Computed values

Compound & Symmetry & Case & experiment & Method & Remark & Result \\
\hline
hexagonal CrMo3C2N2 & P-6m2 & (11-20) surface plane, 4.2-Å-thick slab & - & r2SCAN meta-GGA & doubtful & N(E) within ~0.2 eV of E_F 0.638 states/eV per atom \\
Ga2CO & P3m1 & N substituting for C, 1 in 9 & - & DFT (PBE) & doubtful: it includes the strain energy of another functional's geometry & substitutional energy -2.03 eV \\
stibiocolumbite (SbNbO4) & - & neutral niobium self-interstitial, supercell of 48 atoms & - & r2SCAN meta-GGA & - & maximum displacement of a host atom from its unrelaxed position 0.872 angstrom \\
trigonal Sc6In2GaN9 & P-31m & - & - & PET-OMat-S+D3(BJ) (machine-learned potential) & - & aggregate shear-wave velocity V_S 4.593 km/s; θ_D from elastic constants 674.9 K \\
trigonal WMoN2 & P3m1 & neutral nitrogen monovacancy (site 3 of 4), supercell of 32 atoms & - & DFT-LDA & - & N(E) within ~0.4 eV of E_F 0.414 states/eV per atom \\
orthorhombic Li8SiGeO8 & Amm2 & - & - & DFT (PBE) & - & mean interatomic distance between silicon and its 4 nearest neighbouring atoms 1.665 angstrom \\
TiNiSi & F-43m & (110) surface, 9.9 Å film & - & r2SCAN meta-GGA & - & IP 4.22 eV \\
tetragonal BST50 & P4/mmm & - & Ba0.5Sr0.5TiO3 (alloy, Pm-3m): optical gap = 3.96 eV (film) & vdW-DF-cx & - & theoretical E_gap 1.80 eV \\
CrAlB3 & Cm & (010) surface, 4.4 Å film & - & DFT-LDA & doubtful & N(E) within ~0.2 eV of E_F 0.528 states/eV per atom \\
rhombohedral Ga4AlIn3Sb8 & R3m & - & - & SevenNet-l3i5 (machine-learned potential) & - & second-order elastic constant C44 13.77 GPa; ω_max(Γ) of the simulation cell 260.9 cm^-1; energy of mixing ΔE_mix (reference states: GaAlSb2 and GaInSb2, both in space group R3m) 0.745 meV atom⁻¹; Poisson's ratio (Voigt–Reuss–Hill average) 0.297; hardness (Vickers, empirical estimate) 2.332 GPa; speed of sound (longitudinal, polycrystalline) 3.208 km/s \\
B1 barium oxide & - & (110) surface plane, 7.9-Å-thick slab & - & WC & doubtful: it includes the strain energy of another functional's geometry & E_surf 0.64 J m⁻² \\
TiS & P-6m2 & - & - & GFN1-xTB (tight binding) & - & N(E) within ~0.4 eV of E_F 2.526 states/eV per atom \\